Calculated properties

the reaction CH3C(O)CHO* → CH3C(CH)O* + O* on Cu(111)
functional: optB88-vdW//rev-vdW-DF2
remark: the same calculation in rev-vdW-DF2 missed its lab check
activation energy (Ea) relative to the adsorbed reactant state: 1.44 eV
energy of the activated complex relative to the reactant in the gas phase: 0.27 eV

amorphous HfO2 surface with an F coverage of 6.7 nm⁻², reaction Hf* + 4 F* + CH4(g) → Hf vacancy + HfF3(CH3)(g) + HF(g) at a top Hf atom (originally bonded to 5 F and 1 O), periodic surface cell, 1.19 nm² in area
functional: RPBE//r2SCAN+rVV10
remark: r2SCAN+rVV10 missed its lab check on which materials etch; one patch of a glass that a learned potential made; the surface is metastable, as it has a lower form
ΔE_rxn per atom removed (overall reaction): 3.72 eV

W (#223), vacancy-assisted copper migration, W-site substitutional–vacancy pair, vacancy also on the W site
functional: PBEsol on r2SCAN geometries
remark: not checked against measurements
barrier to long-range 3D migration: 2.95 eV
highest saddle-point energy for solute jumps, relative to the most stable solute–vacancy pair: 2.58 eV
binding energy of the solute–vacancy pair (positive values mean binding): 0.13 eV

gaseous Mo(NtBu)Cl⁺, triplet, cation of: (tert-butylimido)chloromolybdenum
functional: PBE0-D3(BJ)//ωB97X-D3(BJ)
remark: the singlet is spin-contaminated, so the true gap is probably about twice this
Eel(S = 0) − Eel(S = 1): 0.37 eV

C2H5* on Al/Rh-terminated RhAl(110)
functional: rev-vdW-DF2
Bader charge on the adsorbate (net): -0.20 e
work-function difference between the surface with and without the adsorbate, one adsorbate per 1.01 nm²: -0.22 eV
harmonic ν_max of the adsorbate: 2997 1/cm

wurtzite BeO (#186), S_O, neutral charge state
functional: DFT-PBEsol
d(S–Be) for the 3 closest Be atoms: 1.90 angstrom
k_stretch(S–Be) for the 3 nearest Be atoms: 12.2 eV/Å²
interatomic distance r(S–Be) to the 4th closest Be atom: 1.93 angstrom
k_stretch(S–Be) for the 4th nearest Be: 10.2 eV/Å²

germanium-doped monoclinic Hf0.5Zr0.5O2, S.G. P21/c, 6.25% cation-site doping, 1.56% of O sites vacant and uncompensated, zero external stress, random alloy modelled by one Hf15Zr15Ge2O63 SQS
functional: r2SCAN+rVV10
remark: not checked against measurements
calculated VBM–CBM gap (counting any defect levels): 2.9 eV

B2H6 on the hydroxylated (001) facet of anatase-phase TiO2 carrying 4.7 terminal OH groups per nm², not dissociated, surface concentration 0.78E14 cm-2
functional: HSE06-D3//r2SCAN+rVV10
remark: not checked against measurements; the real surface's reconstruction is left out
adsorption energy, negative when adsorption is favourable: -0.38 eV

ZrNi2Si2 (I4/mmm), r2SCAN structure
functional: r2SCAN+SOC + Boltzmann transport with a constant mean free path
remark: the same calculation in r2SCAN missed its lab check
weak-field ordinary Hall coefficient at 295 K with the magnetic field along the a axis: 0.984 ×10⁻¹⁰ m³/C
low-field ordinary Hall coeff. (295 K, B ∥ c, n-type negative): 0.196 ×10⁻¹⁰ m³/C
orientation-averaged normal Hall coefficient at 295 K (low field, negative for n-type conduction): 0.721 ×10⁻¹⁰ m³/C

dissociative attachment process e + ZnHI → I + ZnH⁻ in the gas phase
functional: PBE0-D3(BJ)//ωB97X-D3(BJ)
remark: not checked against measurements
0 K thermochemical threshold energy: 2.63 eV

gas-phase ion-pair formation e⁻ + AsMe2(NCO) → AsMe(NCO)⁺ + CH3⁻ + e⁻
functional: B2GP-PLYP-D3(BJ)//ωB97X-D3(BJ)
remark: not checked against measurements
0 K thermochemical threshold energy: 10.63 eV

the reaction H2O* + Cl* → HCl* + OH* on Mo(110)
functional: rev-vdW-DF2
remark: this method missed its lab check; the saddle is mainly another motion than the bond's breaking
reaction barrier referenced to the separately adsorbed reactants: 1.33 eV

the gas-phase dissociative electron attachment e⁻ + HfCp2Me2 → HfCp2Me⁻ + CH3
functional: ωB97M-V//ωB97X-D3(BJ)
remark: not checked against measurements
0 K thermochemical threshold energy: 2.86 eV

indium gallium oxide (amorphous, 1 In per 5 Ga), Ga atom (bonded to 4 O; 3.99 Å from the defect) at an O vacancy holding one H (charge +1; as H on metal; the missing O was bonded to 3 Ga; nearest metals Ga at 1.8 Å, Ga at 2.2 Å, Ga at 2.3 Å, Ga at 2.8 Å and Ga at 3.4 Å)
functional: DFT-r2SCAN
remark: not checked against measurements; a learned potential made the glass; without the cell's charged background, about 0.2 eV higher per unit of positive charge; with the core hole its sign may differ
initial-state contribution to the Ga 1s binding energy shift from the average over Ga atoms in the defect-free film: 0.08 eV
initial-state Ga 1s core-level binding energy shift relative to the same atom in the defect-free structure: -0.04 eV

gallium nitride GaN (#186), ordered alloy with Al substituting for 1 of 8 Ga atoms, WZ structure, P3m1 Ga7AlN8 cell, charge state q = 0, (10-10)[-12-10] shear loading, other σij = 0
functional: HSE06 on r2SCAN geometries
remark: not checked against measurements; earlier instabilities weren't tested
τ_ideal (est. at r2SCAN γ_peak): 21.0 GPa

gaseous MoCp2H2, name: bis(cyclopentadienyl)dihydridomolybdenum
functional: ωB97X-D3(BJ)
zero point energy (ZPE): 5.116 eV

the reaction Ti(CH3CH(CH3)O)3* → Ti(CH3CH(CH3)O)2* + CH3CH(CH3)O* on Si-terminated C54-TiSi2(111)
functional: optB88-vdW//rev-vdW-DF2
remark: the same calculation in rev-vdW-DF2 missed its lab check; no saddle was found on the path
proposed-path barrier height above the adsorbed initial state: 0.90 eV

the asymmetric 40.5° grain boundary (5 -14 3)/(-5 -13 6) (Σ23) in CsCl-type OsAl
functional: PBEsol + Landauer transport
remark: the same calculation in r2SCAN missed its lab check on pure metals' clean boundaries; a lower structure may exist; a form of nearly equal energy has another resistance
area-specific resistance: 1.37 fΩ m²
average reflection probability R for electrons incident from the (5 -14 3) grain: 64.5 %
average reflection probability R for electrons incident from the (-5 -13 6) grain: 65.4 %
conductance per area from the Landauer formula: 0.4735 ×10¹⁵ S/m²

dangling bond on an As atom back-bonded to one As, one Ga and one In, near the interface between Al2O3 and In0.5Ga0.5As(001) terminated by As, 1.4 Å into the In0.5Ga0.5As from interface 2, the lower As-terminated (001) face of In0.5Ga0.5As against Al2O3, total charge 0, reaction: among the atoms of As• + H2O, a step that breaks O-H and forms As-H
functional: DFT-r2SCAN
remark: one path at one site in one model; a more direct path may be much lower; not checked against measurements
apparent reaction barrier measured from the isolated neutral dangling bond and gaseous H2O: -0.74 eV

gas-phase ion-pair formation e⁻ + PEt3 → PEt2⁻ + C2H5⁺ + e⁻
functional: PBE0-D3(BJ)//ωB97X-D3(BJ)
remark: not checked against measurements
0 K thermochemical threshold energy: 10.39 eV

Cl on the Ru site at the coincidence interface between RuAl(110) and N-terminated TiN(111), substituting for Ru 0.9 Å from the interface plane, one solute atom per 1.64 nm², matched at 13:21 surface cells, rotated by 11.3°, TiN strained by 1.7% and -1.2%
functional: DFT-r2SCAN
remark: not checked against measurements; an idealized interface, with no sites tried inside the TiN
bulk-to-segregation-site energy difference for the solute, substitutional in bulk RuAl as reference (negative = exothermic segregation): -1.44 eV

gas-phase DEA channel SnF2(OH)2 + e⁻ → SnF2(OH)⁻ + OH
functional: ωB97M-V//ωB97X-D3(BJ)
remark: not checked against measurements
0 K thermochemical threshold energy: -0.09 eV

TiN(100) (clean surface), reaction C4H12NSi* + H2O → C4H13NOSi + H* at a full inhibitor layer of bis(dimethylamino)dimethylsilane (bound by SiMe2(NMe2)2 → SiC4H12N* + C2H6N*; 1.1 per nm²), A = 1.78 nm², P = 10 Pa
functional: transition-state theory on optB88-vdW//r2SCAN+rVV10
remark: r2SCAN+rVV10 missed its lab check on layers' densities and losses; from a constrained structure, not a true saddle; its electronic state is in doubt; with estimated vibrations
log₁₀ of the net reaction rate per surface site (s⁻¹) at 150 °C, side reactions ignored: -18.3
log₁₀ of the net reaction rate per surface site (s⁻¹) at 250 °C, side reactions ignored: -14.2
log₁₀ of the net reaction rate per surface site (s⁻¹) at 350 °C, side reactions ignored: -11.4
log₁₀ of the net reaction rate per surface site (s⁻¹) at 450 °C, side reactions ignored: -9.3

gas-phase abstraction from WO2Cl2 by SiH3 to form WO2Cl and SiH3Cl
functional: ωB97M-V//ωB97X-D3(BJ)
Eckart transmission coefficient for the highest-energy transition state at 100 °C: 1
Eckart transmission coefficient for the highest-energy transition state at 200 °C: 1
Eckart transmission coefficient for the highest-energy transition state at 300 °C: 1
Eckart transmission coefficient for the highest-energy transition state at 400 °C: 1

porous organosilicate glass (SiCOH) with a CH3:Si ratio of 2:3 (Si27C18O45H54 model), reaction Si-O + H2 → Si-H + H-O of one molecule with one Si-O bond, one bond chosen as representative, 1.63 Å long, coordination 3 O + 1 C at the attacked Si and 2 Si at the leaving O, angle at that O 133°
functional: r2SCAN+rVV10
remark: the glass is a bond-switching model
zero-point energy correction to the pre-reaction complex energy (relative to the free gas and the empty glass): 0.05 eV
ZPE correction to the TS energy (relative to the gas-phase molecule and the empty glass): 0.11 eV
zero-point energy correction to the reaction energy (relative to the free gas and the empty glass): 0.24 eV

short-circuited Cu/PbTiO3/Cu heterostructure (tetragonal P4mm film, all layers (001)-oriented), 17 cation planes thick, ending in PbO, fcc Cu strained to fit the film, abrupt single-domain model
functional: r2SCAN+rVV10
remark: this method missed its lab check; the electrode is strained by up to 8.7%; a band edge is near the Fermi level in r2SCAN+rVV10, so carriers may spill into the film; includes any change in the interface's bonding
electron barrier with polarization pointing away from the electrode minus that with it pointing toward the electrode: 1.08 eV
n-type Schottky barrier shift for P away from the electrode relative to P toward it, rescaled to a thick ferroelectric layer: 1.32 eV
effective charge-screening length l_eff: 0.064 angstrom

polar orthorhombic (Pca21) Hf0.5Zr0.5O2 with In on 18.8% of the cation sites and compensating vacancies on 4.69% of the O sites, zero external stress, random alloy modelled by one Hf13Zr13In6O61 SQS
functional: DFT-PBEsol
remark: not checked against measurements; the polar phase is strongly distorted; a more distorted form of the stress-free polar phase is lower
mean optical dielectric constant: 5.23

an O dangling bond (backed by one Hf) near the interface of amorphous HfO2 on monolayer WSe2, 1.2 Å into the amorphous HfO2 from interface 1, total charge 0, reaction: O-H + H′2 → O-H′ + HH′
functional: RPBE + transition-state theory with a kT/h prefactor
remark: one path at one site in one model; more than one step, with one saddle converged; not checked against measurements
log10 of the forward rate constant (s⁻¹) from the ZPE-corrected barrier at 125 °C: 0.3
log10 of the forward rate constant (s⁻¹) from the ZPE-corrected barrier at 400 °C: 5.7
zero-point-corrected log10 of the reverse reaction rate in s⁻¹ at 125 °C: 0.3
zero-point-corrected log10 of the reverse reaction rate in s⁻¹ at 400 °C: 5.7

amorphous InGaZnO4 of low density (4.75 g/cm³), O atom (bonded to 2 In and 1 Ga; 3.44 Å from the defect) at an O vacancy holding two H (charge +2; as one H on metal and a hydroxyl; the missing O was bonded to 2 In and 1 Zn; nearest metals In at 2.0 Å, Zn at 2.5 Å, Zn at 2.8 Å, Zn at 3.7 Å and Ga at 4.0 Å)
functional: HSE06 on r2SCAN geometries
remark: such values missed their lab check; a learned potential made the glass; includes a lasting rearrangement of the glass
¹⁷O C_Q: 6.28 MHz

reaction I2* → 2 I* on Ni-terminated δ-Ni2Si(100) (axes b < a < c)
functional: optB88-vdW//rev-vdW-DF2
remark: the same calculation in rev-vdW-DF2 missed its lab check; the saddle is mainly another motion than the bond's breaking; a reactant or product has no intact minimum
energy of the activated complex relative to the reactant in the gas phase: -1.40 eV

non-crystalline In–Ga–Zn oxide with [In]:[Ga]:[Zn] = 3:2:1, Ga atom (bonded to 4 O; 2.78 Å from the defect) at interstitial H (charge -1; as a hydroxyl; nearest metals Ga at 2.4 Å, Zn at 2.6 Å, In at 2.7 Å, Ga at 2.8 Å and In at 2.9 Å)
functional: HSE06 on r2SCAN geometries
remark: such values missed their lab check; a learned potential made the glass; it may ionize in a larger cell; metals trap two of the electrons, and in HSE06 such forms are almost never as stable as charge +1
gallium-71 quadrupolar coupling C_Q: -17.7 MHz

Mg-Si co-doped wurtzite AlN with 16.7% Mg and 16.7% Si on the cation sites, (0001) film, -2% biaxial strain, one Al32Mg8Si8N48 SQS
functional: r2SCAN+rVV10
remark: this method missed its lab check
εxx^∞ (x ⊥ c): 4.19
electronic dielectric constant along [0001]: 4.43